First-principles data

MgRb4F6(11-20) slab (space group R-3c) | r2SCAN+rVV10 | surface energy 0.4 J m⁻²
BaK4I6(21-31) slab (space group R-3c) | r2SCAN+rVV10 (remark: perhaps lowered by a distortion) | surface energy 0.2 J m⁻²
gamma-brass (Zn8Cu5), (411) slab | DFT (r2SCAN) | surface energy 1.5 J m⁻²
ZrZn2In (space group P4/mmm), (110) surface | DFT (r2SCAN) | surface energy 1.5 J m⁻²
Cr3Si-type Nb3Sb(111) slab | DFT (r2SCAN) | surface energy 2.2 J m⁻²
Al2CuAgTe4(110) slab (space group I-4) | DFT (r2SCAN) | surface energy 0.5 J m⁻²
α-zinc pyrovanadate(011) slab | DFT (r2SCAN) | surface energy 0.6 J m⁻²
PtLi(10-11) slab (space group P-6m2) | DFT (r2SCAN) | surface energy 1.4 J m⁻²
Zr5N2(100) slab (space group C2/c) | DFT-PBEsol | surface energy 2.0 J m⁻²
Sr10O25P6(10-10) slab (space group P3) | DFT (r2SCAN) | surface energy 0.9 J m⁻²
Zr2Te(100) slab (space group Pnma) | DFT (r2SCAN) | surface energy 1.0 J m⁻²
Cu2CdSnTe2S2 (space group Fmm2), (001) surface | DFT (r2SCAN) | surface energy 0.3 J m⁻²
WSi (space group P4/nmm), (103) surface | DFT (r2SCAN) | surface energy 2.8 J m⁻²
RhNiAs(210) slab (space group Pnma), no spin | DFT (r2SCAN) | surface energy 1.2 J m⁻²
Ta2SrNaO6(001) slab (space group Cmmm) | DFT (r2SCAN) | surface energy 1.3 J m⁻²
RhLa15Ba8O32(02-21) slab (space group R-3m) | DFT (r2SCAN) | surface energy 0.9 J m⁻²
Sc8MgTi9B36 (space group R-3m), (01-15) surface | DFT (r2SCAN) | surface energy 3.2 J m⁻²
SnTi8Ca7O24(112) slab (space group I-4m2) | DFT (r2SCAN) | surface energy 1.3 J m⁻²
Sn4Mg7La3(100) slab (space group C2/m) | r2SCAN+rVV10 | surface energy 1.0 J m⁻²
MgRb2Br4(112) slab (space group I4/mmm) | r2SCAN+rVV10 | surface energy 0.3 J m⁻²
elpasolite-type N2H8NaAlF6(111) slab | DFT (r2SCAN) (remark: perhaps lowered by a distortion) | surface energy 1.0 J m⁻²
V3Te(110) slab (space group Pm-3n) | DFT (r2SCAN) | surface energy 1.7 J m⁻²
SnCu5La(0001) slab (space group P63/mmc) | DFT (r2SCAN) | surface energy 1.2 J m⁻²
PbIn2ZnP4(001) slab (space group I-42m) | DFT (r2SCAN) | surface energy 0.7 J m⁻²
t-platinum dibismuthide(0001) slab | r2SCAN+D4 | surface energy 0.3 J m⁻²
Ni4Ti3Si4(110) slab (space group Immm), no spin | DFT (r2SCAN) | surface energy 2.4 J m⁻²
tetragonal pentatantalum trisilicide(211) slab | DFT (r2SCAN) | surface energy 2.8 J m⁻²
Ca5Si2N6(132) slab (space group C2/m) | DFT (r2SCAN) | surface energy 1.1 J m⁻²
CuAs2O6(111) slab (space group C2/m) | r2SCAN+U+rVV10 | surface energy 1.1 J m⁻²
SnY5Te5(20-1) slab (space group C2/m) | r2SCAN+rVV10 | surface energy 0.6 J m⁻²
PbCuEr(10-13) slab (space group P63mc) | DFT (r2SCAN) | surface energy 1.3 J m⁻²
L12 Cu3Pd(111) slab | DFT (r2SCAN) | surface energy 1.5 J m⁻²